formula, space group, functional, remark, result
CrCsCuF6, Imma, r2SCAN+U, -, "conduction-band density-of-states effective mass 20 m_0; CB effective density of states at 300 K 2.2e+21 cm⁻³; spacing of the two lowest conduction bands in the spin channel of the CBM 0.35 eV; m*_DOS,h 18 m_0; effective density of states in the valence band at 300 K 1.9e+21 cm⁻³; E(VB) − E(VB−1) in the spin channel of the valence-band maximum 0.05 eV"
Cl3FrTi, C2/m, r2SCAN+U+rVV10, -, calculated direct gap Eg^dir 1.87 eV; calculated E_gap with SO coupling 1.85 eV
DyRhZn, Pnma, r2SCAN meta-GGA, "metallic, and in good metals electrons carry most of the heat", Pugh's ratio B/G 3.37; longitudinal speed of sound 3.97 km s⁻¹; shear wave velocity 1.83 km s⁻¹; average elastic wave velocity vm 2.06 km s⁻¹; characteristic Debye temperature Θ 232 K; minimal lattice thermal conductivity (k_min) 0.61 W/(m K)
Mg30CoTiO32, P4/mmm, r2SCAN+U, -, fully spin-polarised energy range at the top of the valence band 0.56 eV; E_CBM(opposite spin) − E_CBM 0.58 eV